First-principles data

According to r2SCAN linear response, fergusonite gadolinium niobate has a magnon band width W_mag (linear-response method) of 0.000 meV, a Weiss constant θ from linear-response Jij of -4 K, a spin-wave velocity vsw from linear-response theory of 0.10 km s⁻¹ and a Néel temperature in the mean-field approximation (linear response) of 3.0 K.